DFT results

Calculations on the (103) surface of AlIr2O6 (space group P42/mnm) with r²SCAN yield a work function of 5.94 eV.

Calculations on the (110) surface of BaIn (space group Cmcm) with r²SCAN yield a work function of 2.39 eV.

With r²SCAN+rVV10, we obtain for the (01-12) surface plane of AgNiSn2 (space group P-3m1) (no spin) a work function of 4.53 eV.

With r²SCAN, we obtain for the (011) surface plane of Ag3Ti (space group Pmmn) a work function of 4.31 eV.

With r²SCAN, we obtain for the (101) surface of TcSb2 (space group Pnnm) a work function of 4.69 eV.

Calculations on the (101) surface plane of Al2CoMn (space group I4/mmm) with r²SCAN yield a work function of 3.83 eV.

With r²SCAN, we obtain for the (120) surface plane of Ga2OY4 (space group P2_1/m) a work function of 3.42 eV.

Calculations on the (103) surface plane of AsS2Sc3 (space group Immm) with r²SCAN yield a work function of 3.11 eV.

With GGA-PBEsol, we obtain for the (10-11) surface plane of hexagonal zirconium monoxide (space group P-62m) a work function of 3.22 eV.

Calculations on the (11-22) surface of Zr5Sn3O (space group P63/mcm) with r²SCAN+rVV10 yield a work function of 3.87 eV.

Calculations on the (1-10) surface of MnGa2 (space group P-1) with r²SCAN yield a work function of 4.17 eV.

Calculations on the (20-21) surface plane of Al2Pt3Sr (space group P6/mmm) with r²SCAN yield a work function of 3.72 eV.

With r²SCAN+rVV10, we obtain for the (130) surface of Nb3Ge (space group P42/n) a work function of 4.00 eV.

With r²SCAN, we obtain for the (121) surface plane of La3Pt4Zn4 (space group Immm) a work function of 3.54 eV.

With r²SCAN, we obtain for the (40-1) surface plane of BaLaTe4 (space group C2/m) a work function of 4.21 eV.

Calculations on the (0001) surface of Fe4Ti2O9 (space group P-3) with r²SCAN yield a work function of 4.02 eV.